formula & symmetry & case & theory & computed smallest valence-to-conduction band gap at the same k-point [eV] \\
\hline
Ba2AlBiO6 & Fm-3m & - & B3PW91 & 1.661 \\
NaBaZnSb & F$\bar{4}$3m, No. 216 & in the NaBaHgSb lattice & DD-RSH-CAM & 1.040 \\